First-principles data

Formula & Case & Functional & Remark & lg of the substrate-to-substrate uptake rate ratio, Ru(0001) divided by Si$_{3}$N$_{4}$, T = 150 °C & lg of the substrate-to-substrate uptake rate ratio, Ru(0001) divided by Si$_{3}$N$_{4}$, T = 250 °C & lg of the substrate-to-substrate uptake rate ratio, Ru(0001) divided by Si$_{3}$N$_{4}$, T = 350 °C \\
\hline
bare Ru(0001) versus amorphous Si$_{3}$N$_{4}$ with 4.3 NH$_{2}$ and 4.3 NH per nm² & initial uptake of bis(ethylcyclopentadienyl)ruthenium after the inhibitor aniline (100 Pa; a layer with a one-molecule gap in each cell wherever it stays), precursor at 10 Pa & transition-state theory on rev-vdW-DF2//r2SCAN+rVV10 (no better than guessing on published processes) & this method missed its lab check on sticking probabilities; first steps on ideal surfaces, not a film's selectivity; one patch of a glass that a learned potential made; the slab has a lower form; this approach missed its lab check on selectivity; uptake on Ru(0001) may be too high; uptake on Si3N4 is rough & 24.3 & 20.7 & 18.2 \\